Computed values

Q: What does DFT-PBEsol give for a neutral N-on-Sn antisite in Fe2CoSnN (space group P4/mmm) (30-atom cell) (remark: doubtful: the average over energy may be far from the value at the Fermi level itself, and can even change the other way)?
A: The DOS near EF (about ±0.4 eV) is 0.984 states/eV per atom.

Q: What does DFT-HSE06 give for Sn_Te in NiAs-type MgTe (on 1 of 36 sublattice sites) (remark: doubtful: the cell isn't fully relaxed)?
A: The ΔE_sub is 3.55 eV.

Task: estimate the DFT-r2SCAN result for the (11-20) hexagonal AlNbZrC surface (space group P-6m2, hexagonal) (6.3-Å-thick slab).
Answer: mean distance to the closest neighbouring atom 2.264 Å, slab thickness d between the centres of the outermost atoms 5.018 Å and min. internuclear distance 2.033 Å

Task: estimate the r²SCAN+SOC result for Au2Ga2Sb (space group P63/mmc).
Answer: formation energy per atom -0.15 eV per atom

Q: What does r²SCAN+SOC give for neutral V_Al in cubic AlZnPtRu (space group F-43m, cubic) (pure-element reservoirs, 32-atom supercell) (remark: doubtful)?
A: The ΔEf is 4.21 eV.

Q: What does DFT-PBEsol give for hexagonal Zn₃PtSc₃Si₂ (space group P-62m, hexagonal) (remark: without LO-TO splitting)?
A: The ω_max(Γ) is 326 1/cm.

Q: What does rev-vdW-DF2 give for the (110) tetragonal RuTa₄ surface (space group I4/m, tetragonal) (15.3-Å-thick slab) (remark: doubtful: it includes the strain energy of another functional's geometry)?
A: The γ_surf is 3.42 J/m2.

Task: estimate the optB86b-vdW result for neutral Cᵢ in rhombohedral Sc₈C₃O (space group R-3m, rhombohedral) (simulation box of 48 atoms).
Answer: DOS near EF (about ±0.4 eV) 0.662 states/eV per atom

Q: What does MACE-MPA-0 (machine-learned potential) give for hexagonal LaB₇C (space group P-6m2, hexagonal) (remark: doubtful: the cell and its end members may not have kept one structure)?
A: The formation energy referenced to the P6/mmm phases of LaC₈ and LaB₈ is -74.98 meV/atom.

Task: estimate the DFT-HSE06 result for Te substituting for S (site 2 of 4) in a sheet of TaMo3S4Se4 (1 in 12) (remark: doubtful).
Answer: workfunction 5.54 eV

Task: estimate the DFT-PBEsol result for the (0001) rhombohedral WNb₃ surface (space group R-3m, rhombohedral) (3.7-Å-thick slab).
Answer: γ_surf 2.97 J/m2

Q: What does r²SCAN+rVV10 give for the (010) monoclinic MnCuSrTe₃ surface (space group P2₁/m, monoclinic) (4.1-Å-thick slab)?
A: The ionization energy is 5.09 eV.

Q: What does DFT-r2SCAN give for cubic SnCe₃S₈ (space group Pm-3m, cubic)?
A: The formation energy per atom is -1.47 eV per atom.

Task: estimate the r²SCAN+SOC result for the (0001) trigonal Mo₄W₃Nb₂ surface (space group P-3m1, trigonal) (16.6-Å-thick slab).
Answer: γ_surf 3.55 J/m2

Q: What does DFT-PBEsol give for monoclinic GaZr₂Se₃S (space group C2/m, monoclinic)?
A: The DOS near EF (about ±0.4 eV) is 0.340 states/eV per atom and the formation energy referenced to the P2/m phases of Zr₂GaSe₄ and Zr₂GaS₄ is 4.477 meV/atom.

Task: estimate the DFT-r2SCAN result for monoclinic In₃Cu₂Co (space group C2/m, monoclinic).
Answer: calculated band-gap energy 0.00 eV

Q: What does DFT-PBEsol give for monoclinic MgCa₃C₆ (space group Pm, monoclinic)?
A: The average high-frequency dielectric constant is 6.340 and the polarization-averaged long-wavelength refractive index is 2.518.

Task: estimate the r²SCAN+SOC result for Si substituting for Ga in Ca3Ir2Ga (space group R-3c) (1 in 4).
Answer: DOS near EF (about ±0.4 eV) 0.504 states/eV per atom

Q: What does DFT-HSE06 give for N_B in hexagonal Ru₇B₃ (space group P6₃mc, hexagonal) (on 1 of 12 sublattice sites)?
A: The DOS near EF (about ±0.4 eV) is 0.614 states/eV per atom.

Task: estimate the SOGGA result for LaIrRhO6 (space group P312) (remark: not the ground state).
Answer: magnetic moment per atom 0.30 Bohr magnetons per atom

Task: estimate the DFT-PBEsol result for Fe_Ni in tetragonal GaNi₂La₂ (space group P4/mbm, tetragonal) (on 1 of 12 sublattice sites).
Answer: DOS near EF (about ±0.4 eV) 0.731 states/eV per atom

Q: What does DFT-r2SCAN give for Ag3ZrSe4 (space group Fmm2)?
A: The DOS near EF (about ±0.4 eV) is 0.636 states/eV per atom.

Task: estimate the DFT-r2SCAN result for the (100) surface of FeNbGe2 (space group P4/nmm) (5.4 Å film).
Answer: DOS near EF (about ±0.2 eV) 0.593 states/eV per atom, near-EF spin polarization -17.74 % and largest single-site spin moment (m_max) 3.030 μB

Task: estimate the DFT-HSE06 result for the (110) tetragonal Pt₅Co₃ surface (space group P4/mmm, tetragonal) (5.7-Å-thick slab).
Answer: calculated band-gap energy 0.00 eV